With r2SCAN, we obtain for the La-Ni-Ga compound La2Ni2Ga3 (C2/m) a σ_abs/V for a small spherical nanoparticle in water at λ = 400–700 nm of 17 μm²/μm³ and a σ_abs/V for a small spherical nanoparticle in water at λ = 700–1350 nm of 5.5 μm²/μm³.
Calculations on the Y-Zn compound YZn5 (P6/mmm) with r2SCAN yield a σ_abs/V for a small spherical nanoparticle in water at λ = 400–700 nm of 15 μm²/μm³ and a σ_abs/V for a small spherical nanoparticle in water at λ = 700–1350 nm of 3.8 μm²/μm³.
With r2SCAN, we obtain for the Mg-Rh-Ag compound Mg5RhAg (P4/mmm) a σ_abs/V for a small spherical nanoparticle in water at λ = 400–700 nm of 20 μm²/μm³ and a σ_abs/V for a small spherical nanoparticle in water at λ = 700–1350 nm of 3.1 μm²/μm³.
With r2SCAN, we obtain for the Ba-Ag-Sn compound Ba3Ag2Sn2 (C2/m) a σ_abs/V for a small spherical nanoparticle in water at λ = 400–700 nm of 23 μm²/μm³ and a σ_abs/V for a small spherical nanoparticle in water at λ = 700–1350 nm of 7.3 μm²/μm³.
With r2SCAN+rVV10, we obtain for Ag2GaSnTe4 (silver gallium tin telluride) (Fmm2) a σ_abs/V for a small spherical nanoparticle in water at λ = 400–700 nm of 7.5 μm²/μm³ and a σ_abs/V for a small spherical nanoparticle in water at λ = 700–1350 nm of 7.5 μm²/μm³.
Calculations on the La-Ru-In compound LaRuIn (C2/m) with r2SCAN yield a σ_abs/V for a small spherical nanoparticle in water at λ = 400–700 nm of 14 μm²/μm³ and a σ_abs/V for a small spherical nanoparticle in water at λ = 700–1350 nm of 4.1 μm²/μm³.
Calculations on AuSn4Sb (gold tin antimonide) (Cmcm) with r2SCAN yield a σ_abs/V for a small spherical nanoparticle in water at λ = 400–700 nm of 8.2 μm²/μm³ and a σ_abs/V for a small spherical nanoparticle in water at λ = 700–1350 nm of 1.8 μm²/μm³.
With r2SCAN, we obtain for Ca2MgIn (Fm-3m) a σ_abs/V for a small spherical nanoparticle in water at λ = 400–700 nm of 21 μm²/μm³ and a σ_abs/V for a small spherical nanoparticle in water at λ = 700–1350 nm of 8.6 μm²/μm³.
Calculations on the Sr-Ca-Zn compound SrCa3Zn4 (P4/mmm) with r2SCAN yield a σ_abs/V for a small spherical nanoparticle in water at λ = 400–700 nm of 33 μm²/μm³ and a σ_abs/V for a small spherical nanoparticle in water at λ = 700–1350 nm of 7.8 μm²/μm³.
Calculations on the Ba-Ag-Ga compound Ba2Ag3Ga5 (P-4m2) with r2SCAN yield a σ_abs/V for a small spherical nanoparticle in water at λ = 400–700 nm of 18 μm²/μm³ and a σ_abs/V for a small spherical nanoparticle in water at λ = 700–1350 nm of 5.2 μm²/μm³.
With r2SCAN, we obtain for LaAuZn2 (Amm2) a σ_abs/V for a small spherical nanoparticle in water at λ = 400–700 nm of 18 μm²/μm³ and a σ_abs/V for a small spherical nanoparticle in water at λ = 700–1350 nm of 4.5 μm²/μm³.
Calculations on ScMn2Ge2 (scandium manganese germanide) (I4/mmm) with r2SCAN yield a σ_abs/V for a small spherical nanoparticle in water at λ = 400–700 nm of 14 μm²/μm³ and a σ_abs/V for a small spherical nanoparticle in water at λ = 700–1350 nm of 5.8 μm²/μm³.
Calculations on Ba3Ru(CN)3 (P63/m) with r2SCAN yield a σ_abs/V for a small spherical nanoparticle in water at λ = 400–700 nm of 9.5 μm²/μm³ and a σ_abs/V for a small spherical nanoparticle in water at λ = 700–1350 nm of 4.1 μm²/μm³.
Calculations on HfZrC (hafnium zirconium carbide) (P3m1) with r2SCAN yield a σ_abs/V for a small spherical nanoparticle in water at λ = 400–700 nm of 15 μm²/μm³ and a σ_abs/V for a small spherical nanoparticle in water at λ = 700–1350 nm of 8.6 μm²/μm³.
With r2SCAN, we obtain for the La-Cu-Zn compound LaCu2Zn (R-3m) a σ_abs/V for a small spherical nanoparticle in water at λ = 400–700 nm of 25 μm²/μm³ and a σ_abs/V for a small spherical nanoparticle in water at λ = 700–1350 nm of 4.7 μm²/μm³.
With r2SCAN, we obtain for NiRuRh (Imm2) a σ_abs/V for a small spherical nanoparticle in water at λ = 400–700 nm of 6.6 μm²/μm³ and a σ_abs/V for a small spherical nanoparticle in water at λ = 700–1350 nm of 1.5 μm²/μm³.